{"formula": "gaseous Mo(C4H6)(CO)2", "case": "name: (butadiene)dicarbonylmolybdenum", "xc": "CCSD(T)//ωB97X-D3(BJ)", "remark": "not checked against measurements", "VIE [eV]": 7.40, "E(neutral) − E(anion) with both at the neutral equilibrium geometry [eV]": 1.18, "electron affinity E(optimized neutral) − E(optimized anion) [eV]": 1.44, "VDE of the anion [eV]": 1.78}
{"formula": "hexagonal SiC", "sg": "No. 186", "case": "tantalum on the silicon sublattice at a threading edge dislocation with b = 1/3⟨11-20⟩, 4H polytype, b = 1/3⟨11-20⟩, line direction [0001], slip plane (1-100), lowest-energy core found, defect spacing 10.1 Å along the line", "xc": "DFT (r2SCAN)", "remark": "this method missed its lab check in Si; may not be converged with the cell's size; a better reconstructed core would probably bind less", "defect–dislocation binding energy at midgap EF, q = 0 at the core and q = +1 in the bulk, positive for attraction [eV]": 3.55, "Eb to the dislocation (q = +1, Eb > 0 attractive) [eV]": 3.10, "Eb to the dislocation (q = 0, Eb > 0 attractive) [eV]": 4.42}
{"formula": "orthorhombic IrSi", "sg": "No. 62", "case": "V_Ir–S complex", "xc": "RPBE on rescaled r2SCAN geometries", "remark": "not checked against measurements", "log₁₀ cv for 50% S trapping at 100 °C (cv in vacancies per host atom)": -30.7, "log₁₀ cv for 50% S trapping at 400 °C (cv in vacancies per host atom)": -17.4, "log₁₀ cv for 50% S trapping at 800 °C (cv in vacancies per host atom)": -11.2}
{"formula": "La substituting for Al, with H added, near the a-Al2O3/a-InGaZnO4 interface", "case": "1.1 Å into the a-Al2O3 from interface 1", "xc": "HISS", "remark": "one site in one model; shallow levels aren't counted; includes a wider rearrangement of the stack", "most stable charge state over the full EF range of the a-InGaZnO4 bandgap [e]": 1}
{"formula": "bare NiO(100)", "case": "etch step *OH + *OH → *O + H2O(g) (H2O forming from OH and a neighbouring OH; once the site has reacted with 2 HBr), 1.38 nm² cell", "xc": "ωB97M-V//r2SCAN+rVV10", "remark": "not checked against measurements; no Hubbard U; other bonds change too; the initial surface may have a lower form", "reaction energy to the separated products [eV]": 1.34}
{"formula": "Re", "sg": "P63/mmc", "case": "N trapped at a vacancy, N next to 5 Re, including the vacancy's formation, N taken from NH3 with release of H2", "xc": "DFT (r2SCAN)", "remark": "not checked against measurements", "energy of solution ΔE_sol (ZPE not included) [eV]": 3.41, "solution energy E_sol including zero-point energy [eV]": 3.00}
{"formula": "bare β-Ga2O3(010)", "case": "band of the Hf-Cl stretch of Cl bonded to Hf (one mode per cell) at the reacting site after the step HfCl4 → HfCl3* + Cl*, 1.4 nm² cell", "xc": "rev-vdW-DF2", "remark": "such values missed their lab check in r2SCAN+rVV10; other bonds also changed, which the equation doesn't show; the product may have lower forms", "harmonic frequency [cm-1]": 382}
{"formula": "cubic CoSi2", "sg": "No. 225", "case": "cleavage along a (111) plane doped with Zr at Co sites, fluorite-type structure, 2.05 Zr per nm² (1 per 4 primitive surface cells), charge-neutral cell, cleaved between atomic planes 1.53 Å apart, Si-terminated on both sides", "xc": "RPBE on rescaled r2SCAN geometries", "remark": "not checked against measurements", "segregation energy per Zr atom from the bulk to the relaxed fracture surface (negative for an embrittler) [eV]": -1.62, "change in relaxed work of separation ΔW_sep/W_sep,0 relative to the pure crystal [%]": -19.7, "relaxed W_sep (total for the two surfaces) [J/m2]": 2.11}
{"formula": "Ga_1 on Co(0001)", "xc": "transition-state theory on RPBE", "remark": "the same calculation in r2SCAN+rVV10 missed its lab check on barriers; only a scale, as the barrier is under 3 kT", "surface-diffusion hop rate per path, lowest-barrier direction, 25 °C [s⁻¹]": 2.3e+11, "surface-diffusion hop rate per path, lowest-barrier direction, 100 °C [s⁻¹]": 3.2e+11, "surface-diffusion hop rate per path, lowest-barrier direction, 250 °C [s⁻¹]": 4.6e+11, "surface-diffusion hop rate per path, lowest-barrier direction, 400 °C [s⁻¹]": 5.6e+11}
{"formula": "bare (110)-oriented surface of rutile-structured TiO2", "case": "surface Ti atom (bonded to 4 O, and to 2 F of the adsorbate; 1.2 Å below the adsorbate-free surface's top heavy atom; Ti-O 1.78 to 2.08 Å, Ti-adsorbate F 1.98 to 2.06 Å) beside reacted MoF6 (split into F4MoO (with O from the slab, on O and Ti) and 2 × F (on Ti)), surface concentration Γ = 0.87 nm⁻²", "xc": "HSE06 ΔSCF on r2SCAN+rVV10 geometries", "remark": "its lab check passed, but had no case like this; other products may be lower; less sure for a transition metal in a compound", "titanium 2p3/2 core-electron binding energy shift (ΔCEBE) from the same level in the substrate [eV]": -0.04}
{"formula": "amorphous In-Ga oxide (In:Ga = 3:1)", "case": "O atom (bonded to 4 In; 2.28 Å from the defect) at an O vacancy (charge +2; the missing O was bonded to 4 In; nearest metals In at 2.1 Å, In at 2.2 Å, In at 2.4 Å, In at 2.6 Å and In at 3.5 Å)", "xc": "DFT (r2SCAN)", "remark": "not checked against measurements; a learned potential made the glass; the structure isn't a minimum in HSE06; without the cell's charged background, about 0.2 eV higher per unit of positive charge; with the core hole its sign may differ", "O 1s binding energy shift in the initial-state approximation, relative to the O mean in the pristine film [eV]": -0.04, "initial-state chemical shift of the O 1s XPS binding energy from the same atom's defect-free value [eV]": 0.21}
{"formula": "diamond cubic Si", "sg": "Fd-3m", "case": "Sb on Si's site next to Te on Si's site, charge 0, spin 1/2, about C3v symmetry, nucleus: Sb with 3 Si at 2.54 Å and 1 Te at 3.25 Å, part of the defect, 4.05 Å from the atom with the most spin", "xc": "DD-PBE0 on HSE06 geometries", "remark": "the cell is far too small for this state", "¹²¹Sb nuclear quadrupole coupling constant [MHz]": 192, "atomic spin population (Voronoi partitioning) [electrons]": 0.009}
{"formula": "gaseous InBr3(CO)", "case": "name: tribromo(carbonyl)indium", "xc": "binary-encounter-Bethe (BEB) theory on G0W0 levels//ωB97X-D3(BJ)", "remark": "not checked against measurements", "total electron impact ionisation cross-section at 100 eV [Å²]": 18.2, "total electron impact ionisation cross-section at 200 eV [Å²]": 14.3, "total electron impact ionisation cross-section at 500 eV [Å²]": 8.40, "total electron impact ionisation cross-section at 1000 eV [Å²]": 5.11}
{"formula": "MgSiO3 with an amorphous structure", "case": "reaction Si-O + HCl → Si-Cl + H-O of one molecule with one Si-O bond, single typical site, bond length 1.6 Å, target Si coordination: 4 O, leaving O coordination: 1 Si and 2 Mg, angles to the bond at O: 103°, 137°", "xc": "rev-vdW-DF2 on r2SCAN+rVV10 geometries", "remark": "the same calculation in r2SCAN+rVV10 missed its lab check on reaction energies; a learned potential made the glass; other bonds change too; the search is unsure in glasses with a metal; the molecule splits at another bond first; counted from a lower form of the glass", "ΔEr with respect to the isolated gas molecule and the empty glass host (exothermic if < 0) [eV]": 0.44}
{"formula": "bond-breaking step CH3CH2I* → C2H5* + I* on bromine-precovered molybdenum (110), 5.3 Br nm⁻²", "case": "1.12 nm² of surface per periodic cell", "xc": "RPBE//rev-vdW-DF2", "remark": "the layer rearranges into a higher form than its reference, and a lower one may exist", "Ea of the reverse step, with the products adsorbed apart as the reference [eV]": 1.35, "TS energy shift, covered minus clean surface, gas-referenced [eV]": 1.05}
{"formula": "zinc-blende GeSi", "case": "Mg_Ge, ordered structure, -2 charge state", "xc": "PBEsol (partly with r2SCAN force constants) + T-matrix", "remark": "not checked against measurements; the change in the bonds probably reaches beyond the atoms calculated; the real, disordered material conducts heat much less well", "first (lowest) phonon-scattering resonance frequency, from phase shifts, whether sharp or broad [THz]": 2.5}
{"formula": "Te-doped InN (P63mc, 6.25% of N sites substituted, 2.0×10²¹ cm⁻³)", "case": "periodic charge-neutral doping, pristine r2SCAN lattice constants, SOC not included", "xc": "HSE06 on r2SCAN geometries", "remark": "not checked against measurements", "free electrons per dopant": 1, "computed band gap Eg of the undoped host [eV]": 0.668}
{"formula": "pristine (001) facet of C54-type TiSi2", "case": "Si atom (bonded to 2 H, and to 2 Si and Ti of the surface) of intact adsorbed SiH2, surface concentration Γ = 0.64 nm⁻²", "xc": "r2SCAN on r2SCAN+rVV10 geometries", "remark": "the thin slab distorts; the surface is metastable, as it has a lower form", "ground-state QTAIM charge of Si [e]": 0.75, "Bader charge on Si in the core-hole state, including the charge of the hole [e]": -0.56, "ΔN_Bader of the adsorbate (core-hole state minus ground state, overestimates charge transfer)": 1.71}
{"formula": "adsorbate-free α-Al2O3(0001)", "case": "ligand transfer O* + BF3 → O-BF2* + F*, which hands F to a top Al atom (originally bonded to 3 O), simulation cell with a 1.37 nm² cross-section parallel to the surface", "xc": "RPBE//r2SCAN+rVV10", "remark": "not checked against measurements; other bonds change too", "ΔE from the separated reactants to the product [eV]": -1.72}
{"formula": "an O vacancy near the interface of orthorhombic HfO2(100) on amorphous SiO2", "case": "4.5 Å into the orthorhombic HfO2 from interface 2, at a site bonded to 3 Hf", "xc": "hybrid DFT (HSE06)", "remark": "one site in one model", "total spin magnetic moment (q = +1) [Bohr magnetons]": 1, "d(Hf–Hf), shortest across the vacancy in the +1 charge state [Å]": 3.59, "maximum Hirshfeld spin moment on a single atom (Hf), charge state +1 [Bohr magnetons]": 0.28}
{"formula": "a-InGaZnO4 at a low density of 5.24 g/cm³", "case": "O atom (neighbours Zn at 1.93 Å (which has 3 O), In at 2.11 Å (5 O), In at 2.14 Å (5 O); 3.42 Å from the defect) at an O vacancy (charge +2; the missing O was bonded to 2 Ga and 1 Zn; nearest metals Ga at 2.2 Å, Zn at 2.3 Å, Ga at 2.6 Å, Zn at 3.0 Å and Ga at 3.3 Å), broadening = 1 eV, energy calibrated to expt. ZnO peak", "xc": "LAK with a full core hole on r2SCAN geometries", "remark": "such values missed their lab check; a learned potential made the glass; the structure isn't a minimum in HSE06; includes a lasting rearrangement of the glass", "oxygen K-edge XAS onset (0.25 Mb cross-section threshold) [eV]": 530.69, "centroid energy of the O K-edge absorption spectrum between 528 and 548 eV [eV]": 538.35, "location of the 1st of 4 maxima in the O K-edge absorption cross-section [eV]": 532.1, "hν at the 2nd of 4 O K-edge absorption maxima [eV]": 534.6, "O K-edge absorption peak energy (3rd of 4 peaks) [eV]": 536.6, "O K-edge XANES peak energy (peak 4 of 4) [eV]": 541.3}
{"formula": "an O dangling bond (backed by three Hf) with added H near the interface of amorphous HfO2 on monolayer WS2", "case": "1.5 Å into the amorphous HfO2 from interface 2", "xc": "r2SCAN+rVV10", "remark": "one site in one model; shallow levels aren't counted; a lower structure may be missing", "most stable charge state from VBM to CBM of ML WS2 [e]": 0.00}
{"formula": "Q³ α-cristobalite SiO2(101) surface (4.9 SiOH nm⁻²)", "case": "band of the symmetric Si-C stretch of CH3 bonded to Si (mixed with the symmetric Si-O stretch of O bonded to two Si; motion of the slab's own bonds; one mode per cell) at the reacting site after the step O-H* + SiMe3(NC4H8) → O-SiMe2(NC4H8)* + CH4, cell covering 1.6 square nanometres", "xc": "DFT (PBEsol)", "remark": "such values missed their lab check in r2SCAN+rVV10; the product may have lower forms; less sure, as it couples to atoms that were held", "harmonic frequency [cm-1]": 619}
{"formula": "reaction AlH2(Cp)* → AlH(Cp)* + H* on Al/Cu-terminated θ-CuAl2(101)", "xc": "rev-vdW-DF2", "remark": "this method puts whole depositions too far uphill", "energy of reaction with all species adsorbed separately [eV]": -0.27}